Simulation summary

- bare TiN(100), C atom (in C5H2F5O2; bonded to 2 F and C) of reacted hexafluoroacetylacetone (enol) (split into C5H2F5O2 (on Ti) and F (on Ti)), coverage 0.86 per nm²: r2SCAN+rVV10 (remark: other products may be lower) minimum bond distance r_min(C–F) 1.31 Å, d_max(C–F) 1.33 Å, d_C-C 1.34 Å, vertical position with respect to the top non-H surface atom prior to adsorption 3.4 Å
- decomposition of chemisorbed or physisorbed CH3O to surface-bound HCHO and H on Al/Ir-terminated IrAl(110): rev-vdW-DF2 C-H bond length in the transition state (breaking bond) 1.47 Å, absolute value of the transition-state imaginary frequency, frozen slab 760 cm-1, net adsorbate charge at the transition state from Bader analysis -0.71 e, zero-point vibrational energy correction to the forward reaction barrier -0.14 eV
- amorphous In2O3, In atom (bonded to 6 O at 2.10 to 2.28 Å), defect-free, quenched sample 3: r2SCAN with semicore states (remark: such values missed their lab check, which had only other elements; a learned potential made the glass) nuclear quadrupole interaction constant C_Q(¹¹⁵In) 140 MHz
- bare W(110) surface, reaction Hf(NMe2)4 → C8H23HfN4* + H* (by C-H scission; Hf(NMe2)4 = tetrakis(dimethylamido)hafnium) at a full inhibitor layer of iodoethane (bound by EtI → C2H4* + I* + ½ H2; 2.7 per nm²), less one molecule per cell,, 1.48 nm² cell: optB88-vdW//r2SCAN+rVV10 (remark: not checked against measurements; the inhibitors move aside, over an unknown barrier; the reference layer relaxed to a lower form) ΔE‡ relative to the separated reactants -0.08 eV, surface reaction barrier starting from the adsorbed state 1.03 eV, change in transition-state energy on inhibition, inhibited minus uninhibited, most favourable site on each surface 2.84 eV, reaction energy from the separated reactants to the adsorbed products -1.45 eV
- GaSb [F-43m, No. 216], coherent (111) twin boundary, a rotation twin, with 10×10²⁰ free electrons per cm³: r2SCAN excess volume per unit fault area, ΔV/A -0.008 Å
- amorphous InGaZnO4, O atom (bonded to 2 In and 1 Ga; 3.98 Å from the defect) at interstitial H (charge +1; as a hydroxyl; nearest metals Ga at 2.3 Å, In at 2.7 Å, In at 2.8 Å, Ga at 2.8 Å and In at 3.0 Å): r2SCAN (remark: not checked against measurements; a learned potential made the glass; without the cell's charged background, about 0.2 eV higher per unit of positive charge; with the core hole its sign may differ) O 1s XPS binding energy shift (initial-state approximation) referenced to the mean of all O sites in the defect-free film 0.05 eV, initial-state contribution to the O 1s binding energy shift, referenced to the same atom with no defect present 0.04 eV
- CGaSc3 [Pm-3m, No. 221], r2SCAN structure: HSE06 + Boltzmann transport with a constant mean free path (remark: the same calculation in r2SCAN missed its lab check; its Fermi surface is small, so slight doping could change this greatly) initial slope dρ_H/dB of the ordinary Hall resistivity at 295 K (negative if electron-like) -175 ×10⁻¹⁰ m³/C
- bare (10-10) face of GaN, surface Ga atom (bonded to 3 N, and to Cl of the adsorbate; level with the adsorbate-free surface's top heavy atom) beside reacted SiH2Cl2 (split into ClH2Si (on Ga and N) and Cl (on Ga)), coverage 1.01 per nm²: r2SCAN+rVV10 (remark: other products may be lower) minimum bond distance r_min(Ga–N) 1.91 Å, d_max(Ga–N) 2.00 Å, surface–adsorbate Ga–Cl bond length 2.20 Å
- O2Si, knocked-on oxygen atom, α-quartz structure, bonded to 2 Si, 180-atom cell at 0 K, kicked about 3° off [000-1], 45° from pointing at a bonded neighbour, on a line that passes 1.2 Å from the Si atom 1.1 Å ahead, one trajectory after a recoil of 20.6 eV: r2SCAN molecular dynamics recoil atom kinetic energy after 28.74 fs 2.96 eV, recoil atom kinetic energy after 43.43 fs 0.53 eV, recoil atom kinetic energy after 61.92 fs 0.06 eV, recoil atom kinetic energy after 95.67 fs 0.39 eV, recoil atom kinetic energy after 140.51 fs 0.32 eV, recoil atom kinetic energy after 207.79 fs 0.23 eV
- dangling bond on an N atom bonded to two Si, near the Si2N2O–Si(001) interface, 4.7 Å into the amorphous Si2N2O from interface 2, total charge 0, reaction: N-H + H′2 → N-H′ + HH′: HISS + transition-state theory with a kT/h prefactor (remark: one path at one site in one model; not checked against measurements) log10(k_forward [s⁻¹]), ZPE included, at 125 °C -23.5, log10(k_forward [s⁻¹]), ZPE included, at 400 °C -8.4, log10 kr (s⁻¹, ZPE-corrected, T = 125 °C) -23.5, log10 kr (s⁻¹, ZPE-corrected, T = 400 °C) -8.4
- gaseous MoOFCl, name: chlorofluorooxomolybdenum: B2GP-PLYP-D3(BJ)//ωB97X-D3(BJ) (remark: the singlet is spin-contaminated, so the true gap is probably about twice this) singlet–triplet splitting ΔEST (singlet minus triplet, no ZPE) 0.26 eV
- the reaction CH3C(CH2)C(CH3)CH3* → dmbd* + H* on Al-terminated RuAl(100), dmbd: 2,3-dimethylbutadiene: RPBE//rev-vdW-DF2 intrinsic activation energy of the surface step, from the adsorbed reactant 1.28 eV
- CH3C* → CH2C* + H* on the Si-terminated tetragonal WSi2(112) surface: harmonic transition-state theory on RPBE//rev-vdW-DF2 (remark: the surface itself rearranges) common logarithm of the rate constant of the back reaction in s⁻¹ per site, at 300 °C and unit coverages 4.5
- the gas-phase dissociative electron attachment e⁻ + Si(OMe)2(OiPr) → Si(OMe)2 + OiPr⁻: B2GP-PLYP-D3(BJ)//ωB97X-D3(BJ) (remark: not checked against measurements) thermodynamic threshold energy at 0 K 1.17 eV
- transformation of CH3C(O)OOH plus SiHF2(SiH3) into CH3COOH plus SiF2(OH)(SiH3) under aqueous conditions, undissociated molecules at 1 mol/L in pure water, no explicit solvent: ωB97M-V/C-PCM//B3LYP-D4 (remark: checked against only a few measurements) Gibbs free energy change for the reaction at 25 °C -454.2 kJ/mol
- layered hexagonal (held flat) ZnO with Mg on 25% of the cation sites, with the dopants filling whole columns along c, stress-free, Zn36Mg12O48 cell: LDA (remark: not checked against measurements) total energy relative to the wurtzite structure 71.2 meV per formula unit
- substitutional Sn on an Ga site with added F near the amorphous Al2O3/amorphous InGaZnO4 interface, 0.6 Å into the amorphous InGaZnO4 from interface 1: r2SCAN (remark: one site in one model; shallow levels aren't counted) equilibrium charge state over the entire bandgap of amorphous InGaZnO4 0.00 e
- amorphous indium zinc oxide with an atomic In:Zn ratio of 1:1, In atom (bonded to 5 O; 3.59 Å from the defect) at interstitial H (charge +1; as a hydroxyl; nearest metals In at 2.5 Å, In at 2.6 Å, In at 2.9 Å, In at 3.2 Å and Zn at 3.2 Å): r2SCAN (remark: such values missed their lab check, which had only other elements; a learned potential made the glass; includes a lasting rearrangement of the glass) nuclear quadrupole interaction constant C_Q(¹¹⁵In) -207 MHz, quadrupolar asymmetry 0.28
- beta-CSi, substitutional silver impurity at the silicon site, with the pure elements as reservoirs: HSE06 (remark: not checked against measurements) defect formation enthalpy with the Fermi energy at midgap 7.17 eV, favoured charge state with the Fermi energy at the middle of the band gap 0.00 e, E_f(q = +1, EF = E_VBM) 6.78 eV, E_f(q = 0, EF = E_VBM) 7.17 eV, E_f(q = -1, EF = E_VBM) 8.75 eV, E_f(q = -2, EF = E_VBM) 10.84 eV
- zinc-blende BN, substitutional carbon impurity at the nitrogen site, charge -1, atom: B with 1 C at 1.55 Å and 3 N at 1.59 Å, 1.6 Å from the defect: HSE06 ΔSCF on r2SCAN geometries (remark: such values missed their lab check, which had only other elements) B 1s core-electron binding energy shift (ΔCEBE) relative to the pristine lattice -2.03 eV
- the gas-phase dissociative ionization e⁻ + Co(SiH3)(CO) → Co(CO)⁺ + SiH3 + 2 e⁻: PBE0-D3(BJ)//ωB97X-D3(BJ) (remark: not checked against measurements) thermodynamic threshold energy at 0 K 9.53 eV
- OZn, substitutional carbon impurity at the oxygen site, charge 0, spin 1, about C1 symmetry, nucleus: C with 4 Zn at 2.01 to 2.05 Å, part of the defect and with the most spin: HSE06 carbon-13 contact hyperfine coupling 31.1 MHz, dipolar part of the ¹³C hyperfine interaction, (A∥ − A_iso)/2 -29.4 MHz, N↑ − N↓ in the atom's Voronoi cell 1.280 electrons, s-orbital spin population in the atom's PAW sphere 0.032 electrons, net p-electron spin within the atom's projector augmented-wave sphere 0.662 electrons
- Si, complex of a silicon self-interstitial and a tin substitutional, net spin 1 μB at charge +1 and 0 μB at charge 0, in a metastable form at charge +1: r2SCAN (remark: one charge is never the lowest (negative U); it has rearranged away from the named sites; the pair isn't bound at some charges; this method missed its lab check) (0/+) CTL above the VBM 0.58 eV, (0/+) CTL below the CBM 0.19 eV
- gaseous InBr3(PMe3)⁻, doublet, anion of: tribromo(trimethylphosphine)indium: ωB97X-D3(BJ) Hirshfeld atomic charge of In 0.19 e, Hirshfeld charge on each Br atom -0.42 e, Hirshfeld charge on the trimethylphosphine ligand 0.07 e, Hirshfeld spin density on In 0.56, Hirshfeld spin on each Br 0.14, Hirshfeld α − β electron population of the P(CH₃)₃ ligand 0.01
- Si–Si cleavage through HF-assisted water attack on Si(SiH3)(OH)2-SiH3 (a molecular model of silicon) in aqueous solution, 3 further explicit waters, etchant at 1 mol/L, direct path with no adduct: PBE0-D3(BJ)/SMD//B3LYP-D4 (remark: this method missed its lab check; the change with temperature is unreliable) log₁₀(k_TST/s⁻¹) per bond (80 °C, [etchant] = 1 M) -3.0
- gas-phase dissociative electron attachment e⁻ + InH3(SMe2) → InH2(SMe2)⁻ + H: ωB97M-V//ωB97X-D3(BJ) (remark: not checked against measurements) thermodynamic threshold energy at 0 K 2.05 eV
- adlayer of TiCp on Si/Ti-terminated C54-TiSi2(131) (axes a < b < c), 1.11 nm² cell: rev-vdW-DF2 (remark: not checked against measurements; at best metastable in rev-vdW-DF2) average formation energy per adsorbate at a coverage of 5.4 nm⁻², relative to bulk Ti and gas-phase CH4 and H2 4.54 eV
- bare Ru(0001) surface, reaction Ru(EtCp)(NC4H4) → C11H12NRu* + H* (by C-H scission; Ru(EtCp)(NC4H4) = (ethylcyclopentadienyl)(pyrrolyl)ruthenium) at a full inhibitor layer of acetylacetone (enol) (bound by Hacac → C5H7O2* + ½ H2; 2.5 per nm²), 1.57 nm² cell: optB88-vdW//r2SCAN+rVV10 (remark: not checked against measurements; a spectator ligand has slipped on or left its metal; an unconfirmed saddle; other bonds change too; the inhibitors move aside, over an unknown barrier; the top may be a constrained point on the way into the layer) ΔE‡ relative to the separated reactants 1.04 eV, surface reaction barrier starting from the adsorbed state 2.16 eV, change in transition-state energy on inhibition, inhibited minus uninhibited, most favourable site on each surface 3.97 eV
- amorphous In-Ga-Zn oxide (In:Ga:Zn = 3:1:1), Ga atom (bonded to 5 O at 1.85 to 2.16 Å), defect-free, quenched sample 2: r2SCAN with semicore states (remark: such values missed their lab check; a learned potential made the glass) ⁷¹Ga C_Q -17.7 MHz
- rock-salt NZr [Fm-3m, No. 225], substitutional silicon impurity at the nitrogen site: PBEsol (remark: not checked against measurements) change in defect formation energy at -1.5% volumetric strain under hydrostatic deformation 344 meV, change in defect formation energy at +1.5% volumetric strain under hydrostatic deformation -337 meV, formation energy shift under -2% in-plane biaxial strain on (001) 776 meV, formation energy shift under +2% in-plane biaxial strain on (001) -692 meV, strain-induced shift in formation energy, uniaxial stress along [100], ε = -1% 158 meV, strain-induced shift in formation energy, uniaxial stress along [100], ε = +1% -149 meV
- SiH3–OSiH3 + HF2⁻ reaction in water (Si–O cleavage, cluster model of HSQ), 3 further explicit waters, etchant at 1 mol/L, associative path: ωB97M-V/SMD//B3LYP-D4 (remark: this method missed its lab check) gas-phase electronic energy component of the Gibbs free energy of activation at 25 °C -29.2 kJ/mol, solvation part of ΔG_act (continuum model, T = 25 °C) 36.2 kJ/mol, ΔZPE‡ at 25 °C 5.3 kJ/mol, thermal enthalpy contribution to the Gibbs free energy of activation at 25 °C -0.1 kJ/mol, −TΔS‡ at 25 °C 48.3 kJ/mol
- N-terminated rock-salt TaN(111) / CsCl-type NiAl(110) junction, listed from the bottom up, matched at 11:8 surface cells, strained by up to 1.8%, each crystal's close-packed rows turned from the last one's by 8°: r2SCAN (remark: an idealized interface) interlayer spacing (between the lower TaN and the upper NiAl) 1.74 Å, shortest N(lower TaN)–Al(upper NiAl) interatomic distance 1.87 Å, shortest N(lower TaN)–Ni(upper NiAl) interatomic distance 1.93 Å, shortest Ta(lower TaN)–Al(upper NiAl) interatomic distance 2.97 Å, shortest Ta(lower TaN)–Ni(upper NiAl) interatomic distance 2.44 Å